| compound | symmetry | system | method | remark | result |
|---|---|---|---|---|---|
| tetragonal perovskite barium titanate | - | Ti-site Ca, with the pure elements as reservoirs | HSE | the perfect host is probably unstable at 0 K; a hybrid suits this metal reservoir poorly; not checked against measurements | formation energy for EF in the middle of the band gap 3.52 eV; thermodynamically stable charge state at EF = E_VBM + Eg/2 -2 e; energy of formation for net charge 0 with the electron chemical potential at the VBM 5.86 eV; energy of formation for net charge -2 with the electron chemical potential at the VBM 6.86 eV |
| rhombohedral LaAlO3 | R-3c | interstitial F, with the pure elements as reservoirs | r2SCAN with HSE06 band edges | a lower state may be missing; not checked against measurements | formation energy for EF in the middle of the band gap 0.84 eV; thermodynamically stable charge state at EF = E_VBM + Eg/2 -1 e |
| monoclinic BiSbTe₃ | #10 | interstitial Ag atom, an ordered alloy, with the pure elements as reservoirs | r2SCAN+rVV10 with HSE06 band edges | an unsure finite-size correction; a lower state may be missing; not checked against measurements | formation energy for EF in the middle of the band gap 0.44 eV; thermodynamically stable charge state at EF = E_VBM + Eg/2 1 e |
| triclinic Ge₄SeS₃ | #2 | Ge-site Ir, an ordered alloy, on the 2i site with 2 S + 1 Se neighbours at a mean 2.48 Å, with the pure elements as reservoirs | r2SCAN+rVV10 with HSE06 band edges | not checked against measurements | formation energy for EF in the middle of the band gap 0.89 eV; thermodynamically stable charge state at EF = E_VBM + Eg/2 -1 e |